Crystal; Space group; Theory; Result
Mg2[B2O4(OH)](OH); P21/c; r²SCAN; enthalpy of formation -2.43 eV atom⁻¹
MgCoIn4; Pmma; r²SCAN; "per-atom electron population of the occupied Co(3d) states 8.1; centre of gravity of the occupied Co 3d states with respect to the Fermi energy -1.38 eV; per-atom electron population of the occupied In(5s) states 1.2; centre of gravity of the occupied In 5s states with respect to the Fermi energy -5.59 eV; per-atom electron population of the occupied In(5p) states 2.2; centre of gravity of the occupied In 5p states with respect to the Fermi energy -3.44 eV"
La3Zn3Ge; Imm2, orthorhombic; r²SCAN; cell volume per atom 26.0 Å³ per atom
ScCu12; I4/mmm, tetragonal; r²SCAN; "400–700 nm absorption cross section per volume of a sphere in water in the small-particle limit 17 μm²/μm³; 700–1350 nm absorption cross section per volume of a sphere in water in the small-particle limit 3.0 μm²/μm³"